DFT results

intermetallic Y3Ag2In9 (Immm); r2SCAN; real part of the dielectric function at 633 nm -5.7; dielectric loss factor ε″ at 633 nm wavelength 27
cesium technetium nitride (Cs3TcN3) (C2/m); r2SCAN+rVV10 shifted to the HSE06 gap; calculated absorption edge offset above E_g 0.48 eV; threshold energy for direct absorption of 10 per micrometer 2.95 eV; coefficient of direct absorption for 589 nm light 0.34 per μm; ideal PCE at 0.5 μm absorber thickness (direct transitions only) 14.2 %
PaCoGeH (P-6m2); r2SCAN; unscreened Drude plasma energy 2.09 eV; minimum unscreened plasma energy over polarizations 1.70 eV; lowest volume plasmon energy E_p 17.23 eV; solar-weighted absorptance of an optically thick sample 47 %; T_vis of a 10 nm film 20 %; bandwidth of hyperbolic dispersion 0.00 eV
Y4BTe3 (Cmmm); r2SCAN+rVV10; EFG V_zz (B) -0.10 ×10²¹ V/m²; boron electric field gradient (EFG) asymmetry parameter 0.74; unsigned quadrupole coupling constant (QCC) of B 0.100 MHz; highest zero-field quadrupole resonance frequency of the B nuclei 0.055 MHz